| Compound | Space group | System | Method | Remark | Result |
|---|---|---|---|---|---|
| amorphous Si3N4 with 4.3 NH2 and 4.3 NH per nm² | - | hexanethiol adsorbed, 1.16 nm² cell | r²SCAN+rVV10 | not checked against measurements; one patch of a glass that a learned potential made; the slab has a lower form | molecular E_ads, negative for exothermic adsorption -0.86 eV |
| amorphous In-Ga oxide (In:Ga = 1:1) | - | O atom (bonded to 1 In and 2 Ga; 1.50 Å from the defect) at interstitial H (charge +1; as a hydroxyl; nearest metals Ga at 2.4 Å, Ga at 2.5 Å, In at 2.5 Å, In at 2.6 Å and Ga at 3.1 Å) | HSE06 on r²SCAN geometries | such values missed their lab check; a learned potential made the glass | oxygen-17 quadrupolar coupling C_Q 3.29 MHz |
| isolated system of one neutral mercury atom and one neutral thallium atom | - | lowest electronic state found, head-on collision, vs. center-of-mass energy | scalar-relativistic r²SCAN | not checked against measurements | distance of closest approach at 300 eV 1.070 angstrom; distance of closest approach at 1000 eV 0.809 angstrom; distance of closest approach at 3000 eV 0.605 angstrom |
| Cu | Fm3̄m | complex formed by two interstitial boron atoms, 108 atoms in the defect-free supercell | r2SCAN | not checked against measurements; the lone B has another site of nearly the same energy; the interaction reaches far, so further shells and periodic images may matter; only an order of magnitude, with no vibrational entropy | log10 of the equilibrium association constant K = [XY]/([X][Y]) in dilute solution at 100 °C (pair and free-solute concentrations per host atom) 5.7; log10 of the equilibrium association constant K = [XY]/([X][Y]) in dilute solution at 400 °C (pair and free-solute concentrations per host atom) 3.5 |
| (0001)-oriented α-Al₂O₃ with its surface hydroxylated to 15.3 bridging OH per nm² | - | C atom (in C2H6AlO3; bonded to 3 H and O) of the adsorbed product of the step O-AlMe2* + O3 → O-AlMe(OOOMe)* (earlier: AlMe3 monomer binds at O-H and loses Me as CH4), at a coverage of 0.73/nm² | r²SCAN ΔSCF on r²SCAN+rVV10 geometries | its lab check passed, but had no case like this; the product may have lower forms | C 1s core-level binding energy (CLBE, from the surface's pre-adsorption vacuum level, aligned to one measured peak) 290.73 eV |
| gas-phase dissociation GaMe(dmae) → Ga(dmae) + CH3 | - | dmae: 2-dimethylaminoethoxo | r²SCAN-D4//ωB97X-D3(BJ) | not checked against measurements | bond cleavage energy at 0 K 1.07 eV |
| gaseous SiF3(NEtMe) | - | name: (ethylmethylamino)trifluorosilane | CCSD(T)//ωB97X-D3(BJ) | not checked against measurements | IE_v 9.51 eV; adiabatic ionization energy (AIE) 8.88 eV |
| gas-phase reaction Ru(Me-amd)3 → Ru(Me-amd)2 + Me-amd | - | Me-amd: N,N'-dimethylacetamidinato | ωB97M-V//PBE0-D3(BJ) | not checked against measurements | ΔH_diss(298 K) of the bond 263.9 kJ/mol; ΔrG (298 K, 1 bar) 203 kJ/mol; ΔrG (500 K, 1 bar) 158 kJ/mol; ΔrG (700 K, 1 bar) 112 kJ/mol |
| AlH(CH₃)I* → Al(CH₃)I* + H* step on the Al-terminated γ-TiAl(110) slab | - | - | harmonic transition-state theory on RPBE//rev-vdW-DF2 | the saddle has no imaginary mode on a rigid slab; the saddle is mainly another motion than the bond's breaking | log10 of the forward rate constant in s⁻¹ at 200 °C 11.4; log10 of the forward rate constant in s⁻¹ at 300 °C 11.6; log10 of the forward rate constant in s⁻¹ at 400 °C 11.7; log10 of the reverse rate constant in s⁻¹ at 300 °C, per site at unit coverages 7.7; log10 of the reaction probability per gas-surface collision at 300 °C 0.0 |
| amorphous InGaZnO4 (cooled at 3 K/ps) | - | O atom (bonded to 2 In, 1 Ga and 1 Zn; 2.70 Å from the defect) at an O vacancy holding one H (charge -1; as H on metal; the missing O was bonded to 2 Ga and 2 Zn; nearest metals Zn at 1.3 Å, Zn at 1.6 Å, Ga at 2.3 Å, In at 2.8 Å and Ga at 3.2 Å) | LAK on r²SCAN geometries | such values missed their lab check; a learned potential made the glass; it may ionize in a larger cell; metals trap two of the electrons, and in HSE06 such forms are almost never as stable as charge +1 | oxygen-17 quadrupolar coupling C_Q 3.51 MHz |
| Mo(110) at a terrace loading of 3.6 F/nm² | - | etch step *MoO + *F → MoOF(g) (the Mo is an adatom, and takes F from the terrace), cell area 1.12 nm² | RPBE//r²SCAN+rVV10 | not checked against measurements | activation energy 0.21 eV; reverse activation barrier relative to the adsorbed products 0.59 eV |
| Co substituting for Si at the (112)[1-10] symmetric tilt grain boundary in C11b MoSi2 | - | one solute atom per 0.82 nm² | PBEsol | not checked against measurements; the solute relaxes over 1 Å off that site | E_seg at the most stable segregation site, relative to a substitutional site in bulk MoSi₂ (negative if bound) -1.43 eV |
| a free-standing (111) film of 5 cation layers cut from cubic (Fm-3m) ZrO2 | - | with 4 H2O taken up on each face per 45 Å² cell | r²SCAN on r²SCAN+rVV10 geometries | not checked against measurements; the film left that phase as it relaxed, and what it became depends on the search; sensitive to the arrangement of H | magnitude of the vacuum-level step across the film 0.00 eV |
| aqueous cleavage of the Si-Si bond of SiH3-SiH3 (a cluster model of silicon) by water (helped by H3PO4) | - | direct mechanism with no adduct intermediate, 3 additional explicit waters, etchant concentration 1 mol/L | LC-ωPBE-D3(BJ)/SMD//B3LYP-D4 | this method missed its lab check; the change with temperature is unreliable | per-bond log10 TST rate (rate in s⁻¹) for 1 M etchant at T = 80 °C -11.4; per-bond log10 TST rate (rate in s⁻¹) for 1 M etchant at T = 160 °C -8.6 |
| rutile TiO2 with 4 interstitial H and 1 Ti vacancy in 8 formula units | - | lowest arrangement found, stress-free, space group P1, the ideal rutile cell's axes a ≤ b, single domain at 0 K and fixed strain | PBEsol | the same calculation in r2SCAN+rVV10 missed its lab check; the cell is polar, so this may be a frozen ferroelectric's response; undoped rutile TiO2 comes out much too soft | lowest eigenvalue of ε(0) 60.6; intermediate principal static relative permittivity 62.0; static dielectric constant εs (largest principal component) 102 |
| the aqueous conversion of [PbF(H2O)3]⁺ (distorted seesaw, singlet) to [PbF(H2O)5]⁺ (pentagonal pyramidal, singlet) | - | balanced by liquid water | PBE0-D3(BJ)/SMD//B3LYP-D4 with no outer waters | not checked against measurements | ΔG° at 25 °C 19.2 kJ/mol |
| gas-phase transition state en route from MoO₂Br₂ and HCl to the addition product MoO(OH)Br₂Cl | - | singlet pathway | ωB97X-D3(BJ) | - | magnitude of ν_imag 915 cm^-1; Hirshfeld charge of the first reactant fragment 0.17 e |
| Lu-substituted wurtzite AlN (8.33% cation-site substitution) | - | cell and ions relaxed to zero stress, single Al₄₄Lu₄N₄₈ SQS cell | r²SCAN+rVV10 | - | volume/cation 21.61 Å³; c/a ratio 1.587; mean u parameter 0.3841 |
| 4H-SiC | - | vacancy on the silicon sublattice adjacent to a substitutional oxygen impurity at the carbon site, 4H polytype, charge +1, spin 3/2, on the hexagonal site of C and the quasi-cubic site of Si, about Cs symmetry, nucleus: Si with 4 C at 1.85 to 1.89 Å, 1.85 Å from the atom with the most spin, mean of 4 alike | DD-PBE0 on HSE06 geometries | a state with opposed spins is lower; not HSE06's ground state | N↑ − N↓ in the atom's Voronoi cell 0.014 electrons |
| polar orthorhombic (Pca21) Hf₀.₅Zr₀.₅O₂ with Sb on 12.5% of the cation sites and compensating vacancies on 3.12% of the O sites | - | unstressed, one Hf₁₄Zr₁₄Sb₄O₆₂ special quasi-random structure, single-domain, long axis labelled 1, positive 3 along the polarization relative to the fluorite parent phase | r²SCAN+rVV10 | not checked against measurements | elastic stiffness constant C11 288 GPa; elastic stiffness constant C22 323 GPa; elastic stiffness constant C33 324 GPa; elastic stiffness constant C23 110 GPa; elastic stiffness constant C13 87 GPa; elastic stiffness constant C12 118 GPa |
| the gas-phase dissociative ionization e⁻ + CH2OMe → OCH3⁺ (rearranged) + CH2 + 2 e⁻ | - | parent molecule: methoxymethyl radical | ωB97M-V//ωB97X-D3(BJ) | not checked against measurements | thermodynamic threshold energy at 0 K 11.32 eV |
| amorphous HfO₂ with 6.7 OH/nm² | - | full inhibitor layer of butylphosphonic acid (bound by BuPO3H2 + OH* → PC4H10O3* + H2O), surface cell area 1.19 nm², 3.3 molecules nm⁻² | r²SCAN+rVV10 | this method missed its lab check on layers' densities and losses; one patch of a glass that a learned potential made; sensitive to the site; some protons have moved | total reaction energy of the layer divided by its number of molecules -1.79 eV; ΔE for re-adding the most weakly bound molecule to the layer -1.36 eV |
| orthorhombic HfO₂(100)/amorphous Al₂O₃ stack | - | Al atom (bonded to 5 O at 1.80 to 1.92 Å; 0.8 Å into the amorphous Al2O3 from the interface) in a stack | PBEsol ΔSCF on HSE06 geometries | atoms' shifts narrowly missed their lab check; one small model of the interface; the frozen core made Al's shifts 12% off in test molecules | ΔBE(Al 2p) vs. the amorphous Al₂O₃ interior mean -0.12 eV; initial-state component of the aluminum 2p chemical shift from the mean peak position inside the amorphous Al₂O₃ 0.12 eV; Al 2p binding-energy shift due to final-state effects (reference: average line inside the amorphous Al₂O₃ film) -0.24 eV |
| one C dopant at a first-layer Rh lattice site of the Rh(100) slab | - | off-site relaxation of C | BEEF-vdW on rescaled rev-vdW-DF2 geometries | the same calculation in rev-vdW-DF2 missed its lab check on pure metals | C-on-Rh formation energy E_form (chemical potentials: gas-phase CH₄ − 2 H₂ for C, elemental solid for Rh) 1.71 eV; solute segregation energy (zero at the corresponding site 3.7 Å deep, negative where this site is more stable) -1.85 eV |